PBE0-D3(BJ)//ωB97X-D3(BJ) predicts that the gas-phase dissociative electron attachment e⁻ + TeCl(NMe2) → TeCl + NMe2⁻ (remark: not checked against measurements) has a thermochemical threshold energy at 0 K of 1.50 eV.
PBE0-D3(BJ)//ωB97X-D3(BJ) predicts that the gas-phase dissociative electron attachment e⁻ + NiBr2 → NiBr⁻ + Br (remark: not checked against measurements; a ground state's spin is unsure) has a thermochemical threshold energy at 0 K of 1.84 eV.
B2GP-PLYP-D3(BJ)//ωB97X-D3(BJ) predicts that the gas-phase dissociative electron attachment e⁻ + TiMeCl3 → TiCl3 + CH3⁻ (remark: not checked against measurements) has a thermochemical threshold energy at 0 K of 2.36 eV.
B2GP-PLYP-D3(BJ)//ωB97X-D3(BJ) gives the gas-phase DEA reaction CF3CF=CH2 + e⁻ → CH2CFCF2 + F⁻ (parent molecule: 2,3,3,3-tetrafluoropropene) (remark: not checked against measurements) a thermochemical threshold energy at 0 K of 1.59 eV.
B2GP-PLYP-D3(BJ)//ωB97X-D3(BJ) predicts that the gas-phase dissociative ionization e⁻ + SnCl3(OiPr) → SnCl2(OiPr) + Cl⁺ + 2 e⁻ (remark: not checked against measurements) has a thermochemical threshold energy at 0 K of 16.43 eV.
B2GP-PLYP-D3(BJ)//ωB97X-D3(BJ) gives the gas-phase dissociative electron attachment e⁻ + AsH2Ph → AsH2 + Ph⁻ (remark: not checked against measurements) a thermochemical threshold energy at 0 K of 2.09 eV.
B2GP-PLYP-D3(BJ)//ωB97X-D3(BJ) predicts that the FeBr2⁻ + CO channel of dissociative attachment to FeBr2(CO) in the gas phase (remark: not checked against measurements; spin-contaminated) has a thermochemical threshold energy at 0 K of -1.59 eV.
PBE0-D3(BJ)//ωB97X-D3(BJ) gives the gas-phase dissociative ionization e⁻ + PtMe2(cod) → PtMe(cod)⁺ + CH3 + 2 e⁻ (cod: 1,5-cyclooctadiene) (remark: not checked against measurements) a thermochemical threshold energy at 0 K of 8.84 eV.